| crystal | symmetry | system | functional | electron-phonon resistivity at 300 K [μΩ·cm] |
|---|---|---|---|---|
| TiMoNbIr | F-43m | - | GGA-PBEsol | 36 |
| Ca3InO | Pm-3m, #221 | P = 6 GPa | GGA-PBEsol | 44 |